1. hexagonal sodium platinum selenide NaPt<sub>2</sub>Se<sub>3</sub> (space group P6<sub>3</sub>mc): r2SCAN meta-GGA calculated smallest direct gap including spin–orbit coupling (SOC) 1.06 eV
2. orthorhombic yttrium gold selenide YAuSe<sub>2</sub> (space group Ima2): r2SCAN meta-GGA calculated smallest direct gap including spin–orbit coupling (SOC) 1.21 eV
3. orthorhombic Sr<sub>3</sub>Sb<sub>2</sub>O (space group Pbam): r2SCAN+rVV10 calculated smallest direct gap including spin–orbit coupling (SOC) 0.46 eV
4. orthorhombic thallium magnesium telluride Tl<sub>2</sub>MgTe<sub>2</sub> (space group Ibam): r2SCAN+rVV10 calculated smallest direct gap including spin–orbit coupling (SOC) 1.31 eV
5. Ac(CN2)Br (space group P21/m): r2SCAN meta-GGA calculated smallest direct gap including spin–orbit coupling (SOC) 4.54 eV
6. cubic rubidium silver hafnium sulfide RbAg<sub>3</sub>HfS<sub>4</sub> (space group P-43m): r2SCAN+rVV10 calculated smallest direct gap including spin–orbit coupling (SOC) 2.21 eV
7. orthorhombic Cs<sub>2</sub>ZnPo<sub>2</sub> (space group Ibam): r2SCAN+rVV10 calculated smallest direct gap including spin–orbit coupling (SOC) 1.27 eV
8. TlRhMo2O8 (space group P-3m1): r2SCAN meta-GGA calculated smallest direct gap including spin–orbit coupling (SOC) 2.17 eV
9. monoclinic cesium rubidium tin fluoride CsRb<sub>2</sub>Sn<sub>2</sub>F<sub>7</sub> (space group C2/m): r2SCAN meta-GGA calculated smallest direct gap including spin–orbit coupling (SOC) 3.77 eV
10. orthorhombic intermetallic CsNaPdBi<sub>2</sub> (space group Cmcm): r2SCAN+rVV10 calculated smallest direct gap including spin–orbit coupling (SOC) 0.56 eV
11. tetragonal copper magnesium tin telluride Cu<sub>2</sub>MgSnTe<sub>4</sub> (space group I-42m): r2SCAN+rVV10 calculated smallest direct gap including spin–orbit coupling (SOC) 0.24 eV
12. monoclinic sodium bismuth tin bromide NaBiSn<sub>2</sub>Br<sub>8</sub> (space group P2/m): r2SCAN+rVV10 calculated smallest direct gap including spin–orbit coupling (SOC) 1.60 eV
13. rhombohedral TlLaTeSe (space group R3m): r2SCAN+rVV10 calculated smallest direct gap including spin–orbit coupling (SOC) 2.08 eV
14. LiBiMgO4 (space group Imma): r2SCAN meta-GGA calculated smallest direct gap including spin–orbit coupling (SOC) 1.82 eV
15. orthorhombic HgV<sub>2</sub>O<sub>6</sub> (mercury(II) metavanadate) (space group Pbca): r2SCAN meta-GGA calculated smallest direct gap including spin–orbit coupling (SOC) 2.29 eV
16. orthorhombic cesium cadmium gold telluride CsCdAuTe<sub>2</sub> (space group Cmme): r2SCAN+rVV10 calculated smallest direct gap including spin–orbit coupling (SOC) 2.10 eV
17. rhombohedral Na<sub>2</sub>HfTeO<sub>6</sub> (space group R-3): r2SCAN meta-GGA calculated smallest direct gap including spin–orbit coupling (SOC) 3.84 eV
18. Au1 Li7 N2 (space group Cmmm): r2SCAN meta-GGA calculated smallest direct gap including spin–orbit coupling (SOC) 0.17 eV
19. triclinic Tl<sub>2</sub>Se<sub>3</sub>O<sub>7</sub> (space group P-1): r2SCAN meta-GGA calculated smallest direct gap including spin–orbit coupling (SOC) 3.62 eV
20. tetragonal Rb<sub>5</sub>AuPoO<sub>2</sub> (space group P4/mmm): r2SCAN+rVV10 calculated smallest direct gap including spin–orbit coupling (SOC) 1.23 eV
21. monoclinic rubidium gold gallium hydride Rb<sub>2</sub>AuGaH<sub>6</sub> (space group Cm): r2SCAN meta-GGA calculated smallest direct gap including spin–orbit coupling (SOC) 4.11 eV
22. Tl3BiSc2S6 (space group C2/m): r2SCAN meta-GGA calculated smallest direct gap including spin–orbit coupling (SOC) 1.59 eV
23. triclinic Ag<sub>3</sub>Te<sub>2</sub>Cl (space group P-1): r2SCAN+rVV10 calculated smallest direct gap including spin–orbit coupling (SOC) 0.49 eV
24. orthorhombic AlSbSe<sub>3</sub> (space group Cmc2<sub>1</sub>): r2SCAN+rVV10 calculated smallest direct gap including spin–orbit coupling (SOC) 1.67 eV
25. CsTl2LaBr6 (space group R3): r2SCAN+rVV10 calculated smallest direct gap including spin–orbit coupling (SOC) 3.66 eV
26. triclinic C<sub>15</sub>H<sub>9</sub>I<sub>2</sub>N (space group P-1): r2SCAN+rVV10 calculated smallest direct gap including spin–orbit coupling (SOC) 2.73 eV
27. monoclinic K<sub>2</sub>Sb<sub>2</sub>(SO<sub>4</sub>)F<sub>6</sub> (space group P2<sub>1</sub>/c): r2SCAN meta-GGA calculated smallest direct gap including spin–orbit coupling (SOC) 4.87 eV
28. orthorhombic yttrium copper indium telluride Y<sub>2</sub>CuInTe<sub>4</sub> (space group Cmcm): r2SCAN+rVV10 calculated smallest direct gap including spin–orbit coupling (SOC) 0.84 eV
29. orthorhombic cadmium beryllium telluride CdBeTe<sub>2</sub> (space group Pmn2<sub>1</sub>): r2SCAN+rVV10 calculated smallest direct gap including spin–orbit coupling (SOC) 1.69 eV
30. orthorhombic LiTa<sub>2</sub>SbO<sub>8</sub> (space group Cmmm): r2SCAN meta-GGA calculated smallest direct gap including spin–orbit coupling (SOC) 2.96 eV
31. rhombohedral potassium barium lead oxide K<sub>2</sub>BaPb<sub>3</sub>O<sub>8</sub> (space group R3m): r2SCAN meta-GGA calculated smallest direct gap including spin–orbit coupling (SOC) 1.50 eV
32. rhombohedral potassium sodium tin fluoride KNaSn<sub>2</sub>F<sub>6</sub> (space group R3): r2SCAN meta-GGA calculated smallest direct gap including spin–orbit coupling (SOC) 4.42 eV